Within r2SCAN-L, L10 FeNi in P4/mmm ([001] axis strained uniaxially by -2.4%) is found to have a DOS near E_F (about ±0.2 eV) of 0.613 states/eV per atom, a mean Fermi velocity ⟨v_F⟩ of 4.696 10⁵ m/s, a spin polarization near E_F of -51.63 %, a largest atomic spin magnetic moment of 2.698 Bohr magnetons, an elastic strain energy of 3.761 meV per atom and an axial stress under uniaxial loading (tensile positive) of -4.752 GPa. Experiment gives unstrained Fe0.5Ni0.5 (alloy, Fm-3m) an ordered moment of 2.54 μB (single crystal, for Fe, 300 K, disordered, neutron scattering).